Simulation summary

[r²SCAN] amorphous In-Ga-Zn oxide (In:Ga:Zn = 1:3:6), 42 Zn atoms, defect-free, quenched sample 5 (remark: not checked against measurements; a learned potential made the glass): average initial-state chemical shift in Zn 1s binding energy for the 32 sites that are 4-fold coordinated by oxygen, referenced to the mean over all zinc sites = 0.02 eV, average initial-state chemical shift in Zn 1s binding energy for the 9 sites that are 5-fold coordinated by oxygen, referenced to the mean over all zinc sites = -0.09 eV
[HISS] an O vacancy in amorphous In-Zn oxide (In:Zn = 1:1), 162-atom sample no. 6 (remark: a learned potential made the glass; not checked against measurements): long-range diffusion barrier relative to the most stable site, q = +2 = 1.48 eV